DFT results

cadmium manganese telluride CdMnTe₂ (P-3m1), (11-20) surface, 4.1-Å-thick slab | DFT-LDA | magnetic moment per atom: 1.25 μB per atom